Computed values

Calculations on the gas-phase dissociative ionization e⁻ + AlMeCl2 → AlCl2⁺ + CH3 + 2 e⁻ with ωB97M-V//ωB97X-D3(BJ) (remark: not checked against measurements) yield a 0 K thermochemical limit for the reaction of 11.40 eV.

With PBE0-D3(BJ)//ωB97X-D3(BJ), we obtain for the dipolar dissociation (DD) channel e⁻ + TaCl5(AsH3) → Cl⁻ + [TaCl4(AsH3)]⁺ + e⁻ (gas phase) (remark: not checked against measurements) a 0 K thermochemical limit for the reaction of 6.93 eV.